Simulation summary

With DFT-PBEsol, we obtain for Fe [Im-3m] (in shear on (123) along [11-1], other stresses relaxed) a Fe–Fe distance for the most elongated Fe–Fe neighbor pair under 17.5% shear strain of 3.019 angstrom, a Fe–Fe distance for the most elongated Fe–Fe neighbor pair under 19.5% shear strain of 3.061 angstrom, a Fe–Fe distance for the most elongated Fe–Fe neighbor pair under 21% shear strain of 3.097 angstrom, a Fe–Fe distance for the most elongated Fe–Fe neighbor pair under 21.9% shear strain of 3.120 angstrom, a Fe–Fe distance for the most elongated Fe–Fe neighbor pair under 22.8% shear strain of 3.146 angstrom and a Fe–Fe distance for the most elongated Fe–Fe neighbor pair under 24.5% shear strain of 3.207 angstrom.